Simulation summary

Calculations on ScTaO4 (C2/c, monoclinic) with r²SCAN yield a net spin moment of 0.00 μB/atom.
Calculations on a chlorine interstitial (Cl_i) in MgHg2S3 (Imm2, orthorhombic) with r2SCAN+rVV10, against HSE06's band edges yield a donor transition level below the conduction band minimum of 0.15 eV, a defect acceptor level above the valence band edge of 1.38 eV and a distance of the deepest charge transition level from the closer band edge of 0.34 eV.
Calculations on Pt3Ga (P4/mbm, tetragonal) with r²SCAN yield a net spin moment of 0.00 μB/atom.
With r2SCAN+rVV10, we obtain for the (201) HgIBr surface (Cmc21, orthorhombic) a surface energy of 0.17 J m-2.
Calculations on ZrPtSi (Pnma) with GGA-PBEsol yield a G of 110 GPa and a modulus of elasticity of 279 GPa.
With r2SCAN+rVV10, we obtain for Si2Te (I-42m, tetragonal) a density ρ of 3.93 g/cm3, a formation energy ΔEcp relative to the most competing phases of 128 meV per atom and a cohesive energy of 3.97 eV atom⁻¹.
Calculations on the (310) cubic perovskite KTaO3 surface with r2SCAN+rVV10 yield a surface energy of 1.34 J m-2.
With r2SCAN+rVV10, we obtain for NiIr3 (I4/mmm, tetragonal) a minimum site-exchange energy of two unlike atoms of -0.07 eV.
With r²SCAN, we obtain for HfTi7N8 (Fm-3m, cubic) a surface energy γ of the lowest-energy face in its most stable termination of 1.40 J m-2 and a Φ (lowest-energy face, lowest-energy termination) of 2.50 eV.
With r2SCAN+rVV10, we obtain for CdIn2SiAs4 (I-42m, tetragonal) a density ρ of 5.38 g/cm3, a formation energy ΔEcp relative to the most competing phases of 4 meV per atom and a cohesive energy of 3.23 eV atom⁻¹.
With r2SCAN+rVV10, we obtain for CaPd2P2 (I4/mmm, tetragonal) a G of 54 GPa and a modulus of elasticity of 141 GPa.
With HSE06, we obtain for Pb3Ti2O7 (I4/mmm, tetragonal) a theoretical minimum direct band gap of 3.07 eV and a theoretical electronic band gap Eg with SOC included of 2.59 eV.
Calculations on Li3YS3 (R-3) with r2SCAN+rVV10 yield a heat of formation of -1.84 eV atom⁻¹.
With r²SCAN, we obtain for NpPt2In7 (I4/mmm, tetragonal) a heat of formation of -0.55 eV atom⁻¹.
Calculations on ZrB (Cmcm) with r²SCAN yield a mean atomic volume of 13.5 Å3/atom.
Calculations on the (11-20) Cu3MgFe2O8 surface (R-3m, rhombohedral) with r2SCAN+U+rVV10 yield a surface energy of 1.53 J m-2.
Calculations on CdZn15O16 (Cm, monoclinic) with B3LYP yield a net spin moment of 0.00 μB/atom.
With r2SCAN+rVV10, we obtain for BiTiNbO6 (Pna21) a mean atomic volume of 12.2 Å3/atom.
With rev-vdW-DF2, we obtain for HfTaSe (P4/nmm, tetragonal) a heat of formation of -0.76 eV atom⁻¹.
Calculations on the (1-11) Ba17GaCr12S36 surface (P1, triclinic) with r²SCAN (remark: may be polar) yield a surface energy of 0.59 J m-2.
Calculations on BaMg6O(AsO4)4 (R-3m, rhombohedral) with r²SCAN yield a heat of formation of -2.19 eV atom⁻¹.
Calculations on pyrochlore Y2Pt2O7 with r2SCAN+rVV10 yield a density ρ of 8.62 g/cm3, a formation energy ΔEcp relative to the most competing phases of -123 meV per atom and a cohesive energy of 6.01 eV atom⁻¹.
Calculations on Mn2In2O7 (Fd-3m) with HSE06 yield a mean atomic volume of 10.3 Å3/atom.
With r²SCAN, we obtain for MgZr3N (Pm-3m) a net spin moment of 0.00 μB/atom.